Crystal & Symmetry & System & Theory & Remark & Result \\
\hline
FeCoPt & Imm2 & (100) surface plane, 6.6 Å thick film & DFT-PBEsol & - & net magnetic moment 1.7 μB/atom \\
TaAlB & Cmcm & (100) surface plane, 6.6 Å thick film & DFT-HSE06 & doubtful: it includes the strain energy of another functional's geometry & surface energy 3.1 J/m2 \\